Computed values

1. unsupported w-ZnO(0001) film (P6_3mc, 6 cation layers), (2×2) surface cell, OH⁻ on the positive face and H⁺ on the negative face, 3 of each added per 36 Å²: r2SCAN+rVV10 (remark: not checked against measurements) average bond length in cation layer 1 from the positive polar surface 2.080 angstrom, average bond length in cation layer 2 from the positive polar surface 1.974 angstrom, average bond length in cation layer 3 from the positive polar surface 1.976 angstrom, average bond length in cation layer 4 from the positive polar surface 1.976 angstrom, average bond length in cation layer 5 from the positive polar surface 1.979 angstrom, average bond length in cation layer 6 from the positive polar surface 1.970 angstrom
2. freestanding Hf$_{0.5}$Zr$_{0.5}$O$_2$ membrane with (100) faces and 8 cation layers, derived from the tetragonal P42/nmc polymorph, indexed with a = 3.6 Å, b = 3.6 Å, c = 5.2 Å, alternating Hf/Zr planes, (1×2) surface cell, unpassivated: r2SCAN+rVV10 (remark: not checked against measurements; it may have no barrier to the lower form; only metastable) mean metal–ligand bond distance ⟨d⟩ in metal layer 1 numbered from the termination with the higher vacuum level 2.121 angstrom, mean metal–ligand bond distance ⟨d⟩ in metal layer 2 numbered from the termination with the higher vacuum level 2.136 angstrom, mean metal–ligand bond distance ⟨d⟩ in metal layer 3 numbered from the termination with the higher vacuum level 2.168 angstrom, mean metal–ligand bond distance ⟨d⟩ in metal layer 4 numbered from the termination with the higher vacuum level 2.147 angstrom, mean metal–ligand bond distance ⟨d⟩ in metal layer 5 numbered from the termination with the higher vacuum level 2.154 angstrom, mean metal–ligand bond distance ⟨d⟩ in metal layer 6 numbered from the termination with the higher vacuum level 2.141 angstrom
3. a free-standing (111) film of 6 cation layers cut from polar orthorhombic (Pca21) HfO2, polar axis c, with 1 × (OH⁻ added on the positive face and H⁺ added on the negative face) per 45 Å² cell: r2SCAN+rVV10 (remark: not checked against measurements) average bond length in cation layer 1 from the positive polar surface 2.135 angstrom, average bond length in cation layer 2 from the positive polar surface 2.131 angstrom, average bond length in cation layer 3 from the positive polar surface 2.132 angstrom, average bond length in cation layer 4 from the positive polar surface 2.131 angstrom, average bond length in cation layer 5 from the positive polar surface 2.130 angstrom, average bond length in cation layer 6 from the positive polar surface 2.110 angstrom
4. free-standing GeO$_2$(110) thin film (rutile, P42/mnm, 4 cation layers), 2×1 in-plane cell, uptake of 2 HCl per face per 36 Å²: r2SCAN+rVV10 (remark: not checked against measurements) layer-averaged bond length for cation layer 1 (layer 1 outermost, both faces averaged) 1.929 angstrom, layer-averaged bond length for cation layer 2 (layer 1 outermost, both faces averaged) 1.887 angstrom
5. free-standing (01-11) La$_2$O$_3$ slab (hexagonal, P-3m1) comprising 6 cation layers, (2×1) cell, 3 × (O replaced by 2 F) on each face per 55 Å² cell, indexed on a 3.9 × 3.9 × 6.1 Å cell: r2SCAN+rVV10 (remark: not checked against measurements) layer-averaged bond length for cation layer 1 (layer 1 outermost, both faces averaged) 2.423 angstrom, layer-averaged bond length for cation layer 2 (layer 1 outermost, both faces averaged) 2.470 angstrom, layer-averaged bond length for cation layer 3 (layer 1 outermost, both faces averaged) 2.453 angstrom